DFT results

Na$_2$CuMnI$_6$ (space group R3); r²SCAN+U+rVV10; Fermi-level density of states: 0.54 per eV per atom